Simulation summary

Ho-doped monoclinic ZrO<sub>2</sub> (P21/c) with Ho on 12.5% of cation sites and charge-compensating vacancies on 3.12% of O sites (stress-free, one quasi-random Zr28Ho4O62 cell) was studied in HSE, where its direction-averaged clamped-strain static permittivity equals 19.1, its smallest eigenvalue of the static ε<sub>r</sub> tensor at zero strain change equals 16.7, its middle principal static relative permittivity at fixed strain equals 19.5 and its highest principal component of the static clamped-strain permittivity equals 21.1.

P21/c-phase ZrO<sub>2</sub> with 3.12% of the cation sites taken by La and 1.56% of the anion sites taken by H (stress-free, one quasi-random Zr31LaO63H cell) was studied in GGA-PBEsol, where its direction-averaged clamped-strain static permittivity equals 20.9, its smallest eigenvalue of the static ε<sub>r</sub> tensor at zero strain change equals 17.2, its middle principal static relative permittivity at fixed strain equals 21.9 and its highest principal component of the static clamped-strain permittivity equals 23.7.

Within HSE, tetragonal HfO<sub>2</sub> (P42/nmc) with anion-sublattice substitution of 3.12% N and 3.12% H (stress-free, Hf32O60N2H2 cell) (remark: the same calculation in r2SCAN+rVV10 missed its lab check; the tetragonal cell is distorted, and is tetragonal only on average; linear only in small fields; functionals disagree widely) is found to have a direction-averaged clamped-strain static permittivity of 41.3, a smallest eigenvalue of the static ε<sub>r</sub> tensor at zero strain change of 19.1, a middle principal static relative permittivity at fixed strain of 35.9 and a highest principal component of the static clamped-strain permittivity of 68.9.

Ba-W co-doped m-HfO<sub>2</sub> (P21/c), 6.25 cat% Ba and 6.25 cat% W (stress-free, one quasi-random Hf28Ba2W2O64 cell) was studied in LDA, where its direction-averaged clamped-strain static permittivity equals 21.5, its smallest eigenvalue of the static ε<sub>r</sub> tensor at zero strain change equals 17.3, its middle principal static relative permittivity at fixed strain equals 21.3 and its highest principal component of the static clamped-strain permittivity equals 25.9.

perovskite BaTiO<sub>3</sub>:K,Nb with 1 K_Ba and 1 Nb_Ti per 8 formula units (one quasi-random cell, stress-free, space group Cm, pseudocubic axes a ≤ b ≤ c, single domain at 0 K and fixed strain) was studied in GGA-PBEsol (remark: the same calculation in r2SCAN+rVV10 missed its lab check; the cell is polar, so this may be a frozen ferroelectric's response), where its avg. static dielectric constant κ equals 64.0, its static dielectric constant ε<sub>0</sub> in the a direction equals 68.2, its static dielectric tensor component ε<sub>bb</sub> equals 68.2 and its c-axis static dielectric constant equals 55.6.

Within GGA-PBEsol, ferroelectric Pca21-phase Hf<sub>0.5</sub>Zr<sub>0.5</sub>O<sub>2</sub> with uncompensated V_O (3.12% of O sites) ((001) film at -2% biaxial strain, one quasi-random Hf16Zr16O62 cell) (remark: not checked against measurements) is found to have a direction-averaged clamped-strain static permittivity of 22.7, a static dielectric constant normal to the film at fixed strain of 23.7, an average high-frequency dielectric constant ε<sub>∞</sub> of 5.81, a static dielectric constant for E ∥ a (long axis), clamped cell of 20.2, a clamped static relative permittivity along b of 24.3 and a static dielectric constant parallel to the polarization axis c at constant strain of 23.7.

Within GGA-PBEsol, Ba-doped monoclinic Hf<sub>0.5</sub>Zr<sub>0.5</sub>O<sub>2</sub> (P21/c) with Ba on 6.25% of cation sites and charge-compensating vacancies on 3.12% of O sites (clamped to the polar phase's (111) plane at 0% biaxial strain, in its own lowest orientation, one quasi-random Hf15Zr15Ba2O62 cell) (remark: not checked against measurements) is found to have a direction-averaged clamped-strain static permittivity of 23.2, an ε<sub>r</sub>,⊥ (static, clamped), long axis ~55° and twofold axis ~55° to the film's normal, normal within its acute angle of 21.2, an average high-frequency dielectric constant ε<sub>∞</sub> of 5.05, a smallest eigenvalue of the static ε<sub>r</sub> tensor at zero strain change of 18.0, a middle principal static relative permittivity at fixed strain of 23.0 and a highest principal component of the static clamped-strain permittivity of 28.6.

polar orthorhombic (Pca21) HfO2 with Si on 3.12% of the cation sites and Ce on 3.12% of the cation sites (stress-free, one quasi-random Hf30SiCeO64 cell) was studied in HSE, where its direction-averaged clamped-strain static permittivity equals 24.0, its static dielectric constant for E ∥ a (long axis), clamped cell equals 20.1, its clamped static relative permittivity along b equals 28.1 and its static dielectric constant parallel to the polarization axis c at constant strain equals 23.7.

Ca-Ta co-doped m-HfO<sub>2</sub> (P21/c), 6.25 cat% Ca and 12.5 cat% Ta (stress-free, one quasi-random Hf26Ta4Ca2O64 cell) was studied in LDA, where its direction-averaged clamped-strain static permittivity equals 18.1, its smallest eigenvalue of the static ε<sub>r</sub> tensor at zero strain change equals 14.7, its middle principal static relative permittivity at fixed strain equals 18.9 and its highest principal component of the static clamped-strain permittivity equals 20.9.

Within r²SCAN, polar o-Hf<sub>0.75</sub>Zr<sub>0.25</sub>O<sub>2</sub> with 6.25% of the cations replaced by Ba and 3.12% of the O sites left vacant as compensation (stress-free, one quasi-random Hf23Zr7Ba2O62 cell) is found to have a direction-averaged clamped-strain static permittivity of 23.2, a static dielectric constant for E ∥ a (long axis), clamped cell of 21.3, a clamped static relative permittivity along b of 23.4 and a static dielectric constant parallel to the polarization axis c at constant strain of 25.0.

Within LDA, perovskite (SrTiO<sub>3</sub>)_8 containing 4 substitutional Ba at Sr positions (one quasi-random cell, (111) film at 0% biaxial strain, space group Cc, pseudocubic axes a ≤ b ≤ c, single domain at 0 K and fixed strain) (remark: the same calculation in r2SCAN+rVV10 missed its lab check; for one orientation of the dopants; the cell is polar, so this may be a frozen ferroelectric's response; omits the quantum motion that keeps real SrTiO3 non-polar) is found to have an avg. static dielectric constant κ of 232, an out-of-plane ε(0) of 267, a static dielectric constant ε<sub>0</sub> in the a direction of 219, a static dielectric tensor component ε<sub>bb</sub> of 239 and a c-axis static dielectric constant of 239.

polar orthorhombic HfO<sub>2</sub> doped with 3.12% Sr (cation-site basis) with both compensating (1.56%) and uncompensated (1.56%) vacancies on the O sites (stress-free, one quasi-random Hf31SrO62 cell) was studied in LDA (remark: not checked against measurements), where its direction-averaged clamped-strain static permittivity equals 21.5, its average high-frequency dielectric constant ε<sub>∞</sub> equals 5.29, its static dielectric constant for E ∥ a (long axis), clamped cell equals 19.2, its clamped static relative permittivity along b equals 23.1 and its static dielectric constant parallel to the polarization axis c at constant strain equals 22.1.

polar orthorhombic Hf<sub>0.5</sub>Zr<sub>0.5</sub>O<sub>2</sub> (space group Pca2_1) with 9.38% of the cations replaced by Al and 9.38% by V (stress-free, one quasi-random Hf13Zr13Al3V3O64 cell) was studied in LDA (remark: linear only in small fields), where its direction-averaged clamped-strain static permittivity equals 32.1, its static dielectric constant for E ∥ a (long axis), clamped cell equals 30.0, its clamped static relative permittivity along b equals 30.5 and its static dielectric constant parallel to the polarization axis c at constant strain equals 35.8.

P21/c HfO<sub>2</sub> co-doped with 6.25% Al and 6.25% Gd on the cation sublattice, charge-compensated by vacancies on 3.12% of O sites (stress-free, one quasi-random Hf28Al2Gd2O62 cell) was studied in GGA-PBEsol, where its direction-averaged clamped-strain static permittivity equals 18.4, its smallest eigenvalue of the static ε<sub>r</sub> tensor at zero strain change equals 16.4, its middle principal static relative permittivity at fixed strain equals 18.6 and its highest principal component of the static clamped-strain permittivity equals 20.2.

anatase-type TiO<sub>2</sub> containing 1 interstitial Li and 1 Ti-site Y for every 16 formula units (lowest arrangement found, stress-free, space group P1, the ideal anatase cell's axes a ≤ b, single domain at 0 K and fixed strain) was studied in GGA-PBEsol (remark: the same calculation in r2SCAN+rVV10 missed its lab check; the cell is polar, so this may be a frozen ferroelectric's response), where its avg. static dielectric constant κ equals 52.8, its static dielectric constant ε<sub>0</sub> in the a direction equals 61.1, its static dielectric tensor component ε<sub>bb</sub> equals 68.4 and its c-axis static dielectric constant equals 29.0.

P21/c-phase Hf<sub>0.5</sub>Zr<sub>0.5</sub>O<sub>2</sub> with 6.25% of the cation sites taken by Al and 3.12% of the anion sites taken by F (stress-free, one quasi-random Hf15Zr15Al2O62F2 cell) was studied in r²SCAN, where its direction-averaged clamped-strain static permittivity equals 18.5, its smallest eigenvalue of the static ε<sub>r</sub> tensor at zero strain change equals 15.5, its middle principal static relative permittivity at fixed strain equals 19.8 and its highest principal component of the static clamped-strain permittivity equals 20.3.

polar o-Hf<sub>0.25</sub>Zr<sub>0.75</sub>O<sub>2</sub> with 6.25% of the cations replaced by Mg and 3.12% of the O sites left vacant as compensation (stress-free, one quasi-random Zr23Hf7Mg2O62 cell) was studied in GGA-PBEsol, where its direction-averaged clamped-strain static permittivity equals 25.6, its static dielectric constant for E ∥ a (long axis), clamped cell equals 21.5, its clamped static relative permittivity along b equals 26.6 and its static dielectric constant parallel to the polarization axis c at constant strain equals 28.6.

Within HSE, polar orthorhombic (Pca21) ZrO2 with Y on 6.25% of the cation sites and Cl on 3.12% of the anion sites (stress-free, one quasi-random Zr30Y2O62Cl2 cell) is found to have a direction-averaged clamped-strain static permittivity of 26.0, a static dielectric constant for E ∥ a (long axis), clamped cell of 22.0, a clamped static relative permittivity along b of 27.6 and a static dielectric constant parallel to the polarization axis c at constant strain of 28.5.

polar orthorhombic HfO<sub>2</sub> (space group Pca2_1) with 3.12% of the cations replaced by Mg and 6.25% by Ta (stress-free, one quasi-random Hf29Ta2MgO64 cell) was studied in r2SCAN+rVV10, where its direction-averaged clamped-strain static permittivity equals 21.4, its static dielectric constant for E ∥ a (long axis), clamped cell equals 19.1, its clamped static relative permittivity along b equals 23.4 and its static dielectric constant parallel to the polarization axis c at constant strain equals 21.8.

Within r2SCAN+rVV10, polar o-HfO<sub>2</sub> with 18.8% of the cations replaced by Tb and 4.69% of the O sites left vacant as compensation (stress-free, one quasi-random Hf26Tb6O61 cell) (remark: the polar phase is strongly distorted) is found to have a direction-averaged clamped-strain static permittivity of 24.1, a static dielectric constant for E ∥ a (long axis), clamped cell of 21.4, a clamped static relative permittivity along b of 24.1 and a static dielectric constant parallel to the polarization axis c at constant strain of 26.8.

perovskite SrZrO3 with 1 Zr for Sr and 1 Sr vacancy in 8 formula units (lowest arrangement found, stress-free, space group Pmm2, pseudocubic axes a ≤ b ≤ c, single domain at 0 K and fixed strain) was studied in LDA (remark: the same calculation in r2SCAN+rVV10 missed its lab check; the cell is polar, so this may be a frozen ferroelectric's response), where its avg. static dielectric constant κ equals 36.5, its static dielectric constant ε<sub>0</sub> in the a direction equals 52.6, its static dielectric tensor component ε<sub>bb</sub> equals 29.6 and its c-axis static dielectric constant equals 27.4.

Within GGA-PBEsol, defective SrZrO<sub>3</sub> in the perovskite structure with 1 Sr vacancy and 2 Zr-site Nb per 8 f.u. (lowest arrangement found, stress-free, space group P1, pseudocubic axes a ≤ b ≤ c, single domain at 0 K and fixed strain) (remark: the same calculation in r2SCAN+rVV10 missed its lab check; the cell is polar, so this may be a frozen ferroelectric's response) is found to have an avg. static dielectric constant κ of 58.5, a static dielectric constant ε<sub>0</sub> in the a direction of 60.7, a static dielectric tensor component ε<sub>bb</sub> of 61.5 and a c-axis static dielectric constant of 53.3.

Al-V co-doped m-HfO<sub>2</sub> (P21/c), 9.38 cat% Al and 9.38 cat% V (stress-free, one quasi-random Hf26Al3V3O64 cell) was studied in HSE, where its direction-averaged clamped-strain static permittivity equals 19.5, its smallest eigenvalue of the static ε<sub>r</sub> tensor at zero strain change equals 15.4, its middle principal static relative permittivity at fixed strain equals 20.5 and its highest principal component of the static clamped-strain permittivity equals 22.7.

Within HSE, tetragonal (P42/nmc) ZrO2 with Sc on 12.5% of the cation sites and W on 6.25% of the cation sites (stress-free, one quasi-random Zr26Sc4W2O64 cell) (remark: the same calculation in r2SCAN+rVV10 missed its lab check; the tetragonal cell is distorted, and is tetragonal only on average) is found to have a direction-averaged clamped-strain static permittivity of 46.3, a smallest eigenvalue of the static ε<sub>r</sub> tensor at zero strain change of 22.4, a middle principal static relative permittivity at fixed strain of 50.3 and a highest principal component of the static clamped-strain permittivity of 66.2.

Y-Mo co-doped m-HfO<sub>2</sub> (P21/c), 12.5 cat% Y and 6.25 cat% Mo (stress-free, one quasi-random Hf26Y4Mo2O64 cell) was studied in r²SCAN, where its direction-averaged clamped-strain static permittivity equals 19.6, its smallest eigenvalue of the static ε<sub>r</sub> tensor at zero strain change equals 15.4, its middle principal static relative permittivity at fixed strain equals 20.6 and its highest principal component of the static clamped-strain permittivity equals 22.7.

Within GGA-PBEsol, rock-salt BaO with 4 Ca for Ba in 16 formula units (one quasi-random cell, stress-free, space group P1, pseudocubic axes a ≤ b ≤ c, single domain at 0 K and fixed strain) (remark: the same calculation in r2SCAN+rVV10 missed its lab check; the cell is polar, so this may be a frozen ferroelectric's response) is found to have an avg. static dielectric constant κ of 40.2, a static dielectric constant ε<sub>0</sub> in the a direction of 55.8, a static dielectric tensor component ε<sub>bb</sub> of 38.7 and a c-axis static dielectric constant of 26.2.

Within GGA-PBEsol, Sn-alloyed polar Pca2₁ Hf<sub>0.5</sub>Zr<sub>0.5</sub>O<sub>2</sub> with Sn on 6.25% of cation sites ((111) film at +2% biaxial strain, one quasi-random Hf15Zr15Sn2O64 cell) (remark: not checked against measurements) is found to have a direction-averaged clamped-strain static permittivity of 26.6, a static dielectric constant normal to the film at fixed strain of 24.7, an average high-frequency dielectric constant ε<sub>∞</sub> of 5.30, a static dielectric constant for E ∥ a (long axis), clamped cell of 21.5, a clamped static relative permittivity along b of 29.1 and a static dielectric constant parallel to the polarization axis c at constant strain of 29.2.

tetragonal (P42/nmc) Hf<sub>0.5</sub>Zr<sub>0.5</sub>O<sub>2</sub>:La,F with La at a cation-site fraction of 12.5% and F at an anion-site fraction of 6.25% (stress-free, one quasi-random Hf14Zr14La4O60F4 cell) was studied in GGA-PBEsol (remark: the same calculation in r2SCAN+rVV10 missed its lab check; the tetragonal cell is distorted, and is tetragonal only on average), where its direction-averaged clamped-strain static permittivity equals 31.2, its smallest eigenvalue of the static ε<sub>r</sub> tensor at zero strain change equals 26.6, its middle principal static relative permittivity at fixed strain equals 31.1 and its highest principal component of the static clamped-strain permittivity equals 35.8.